Computed values

## CsPbTlCl₆(11-20) surface [P312], t_film = 7.2 Å
HSE06 results
calculated Eg^dir: 3.661 eV

## MnRu₇Si₄ [Cm], intermediate pair configuration
PBEsol results
lattice parameter a: 10.54 angstrom
b-axis lattice constant: 7.882 angstrom
cell parameter along the c axis: 9.065 angstrom
shortest Mn···Mn pair distance d_min: 3.837 angstrom

## Mg₂Ni₁₀AsP₃ [C2]
r²SCAN results
heat of formation: -0.4 eV per atom

## In₃Ga₂As₄Sb(010) surface [Cm], t_film = 4.2 Å
HISS results
valence band maximum below the vacuum level: 5.7 eV

## johachidolite (CaAlB₃O₇), neutral Al vacancy defect, 48-atom supercell, elemental reference states
MACE-MPA-0 (machine-learned potential) results
formation energy: 11.5 eV

## AuAg₈(110) surface [I4/mmm], t_film = 18.2 Å
HSE06 results
work function φ: 4.1 eV

## CaRhAl₁₁ [P-1], neutral Al vacancy defect (next to 12 Al, 1 Ca and 1 Rh), cell size N_atoms = 26
PBEsol results
density of states N(E) averaged over approximately EF ± 0.4 eV: 0.380 states/eV per atom

## Ru₂Rh₃Pt₄(100) surface [C2/m], t_film = 5.5 Å
HSEsol results
work function φ: 5.1 eV